Calculated properties

With DFT-HSE06, we obtain for LiLuNiGe (lithium lutetium nickel germanide) [F$\bar{4}$3m, no. 216] a calculated minimum direct band gap of 1.195 eV and a harmonic average of the effective mass of holes over crystal directions of 0.218 m₀.
With rVV10, we obtain for Hg$_4$SnS$_4$Te [R3m, no. 160] (using the Pb$_4$SnS$_4$Te cell parameters) a calculated bandgap energy of 0.00 eV.